First-principles data

interstitial H in amorphous In-Ga-Sn-O with an In:Ga:Sn atomic ratio of 4:1:1, N = 155 atoms, sample 2
functional: r²SCAN
remark: a learned potential made the glass; not checked against measurements
mean energy over all O sites relative to the most stable form found, charge +1: 0.89 eV
site-to-site energy standard deviation over all O sites, charge +1: 0.40 eV